Computed values

RPBE ΔSCF on r2SCAN+rVV10 geometries run on Ru(0001) slab with an ordered (2×2) overlayer of O adatoms in threefold hcp positions (¼ monolayer), surface Ru atom (bonded to O and 9 Ru, and to Ga of the adsorbate; 1.1 Å below the adsorbate-free surface's top heavy atom; one of 2 alike) beside reacted GaCl3 (split into ClGa (on Ru) and 2 × Cl (on Ru)), θ = 0.99 nm⁻² (remark: its lab check passed, but had no case like this; other products may be lower) finished: core-level Ru 3d5/2 binding energy (from the Fermi level, calibrated to one measured line) = 280.02 eV, core-level Ru 3d5/2 binding-energy shift (relative to the substrate's own line) = 0.02 eV
PBEsol ΔSCF on r2SCAN+rVV10 geometries run on clean RuAl(110), surface Ru atom (bonded to 6 Al and 4 Ru, and to Cl and Hf of the adsorbate; 0.2 Å above the adsorbate-free surface's top heavy atom) beside reacted HfCl4 (split into Cl3Hf (on Al and Ru) and Cl (on Al and Ru)), θ = 1.00 nm⁻² (remark: its lab check passed, but had no case like this; its calibration, in a metal, may not carry over; other products may be lower) finished: core-level Ru 3d5/2 binding energy (from the Fermi level, calibrated to one measured line) = 278.83 eV